DFT results

When Zr4PdCuGe4P2S2 (space group P-4m2, no. 115) is calculated with r²SCAN, the E_f is -1.03 eV atom⁻¹.

We ran r²SCAN on Al2TeO6 (space group P-31m, no. 162) and found that its bulk modulus K is 249 GPa.

We ran the RPA on parting layers (on PBEsol's orbitals, with r²SCAN+rVV10's spacing and relaxation) on Cd(OH)F (cadmium hydroxide fluoride) (space group R3m, no. 160) and found that its ACFDT-RPA exfoliation energy E_exf is 40.1 meV Å⁻².

We ran r²SCAN on X1-erbium oxyorthosilicate (remark: 4f moments left out) and found that its magnetization M is 0.00 μB per atom.

We ran r²SCAN on BiScTiO6 (space group I4, no. 79) and found that its mean specific surface energy of the Wulff polyhedron is 0.58 J/m^2, its dominant facet family's share of the equilibrium crystal shape (ECS) area is 70 % and its equilibrium morphology flatness is 1.

We ran band alignment in G0W0 (on r²SCAN's bands) on HgF2·H2O (101) (space group Pnma, no. 62) and found that its G₀W₀ ionisation potential (IP) is 10.33 eV and its EA (G0W0, most stable surface) is 5.69 eV.

We ran r²SCAN on a neutral O vacancy in CuPaO4 (space group I4/mcm) (O-rich) and found that its E_form is 1.30 eV.

When LaY10Ta4TcO28 (space group P2, no. 3) is calculated with r²SCAN, the largest local moment is 2.47 μ_B, the saturation magnetization is 0.00 T and the energetic preference for ferromagnetism over the lowest-lying alternative ordering is -7.3 meV per magnetic atom.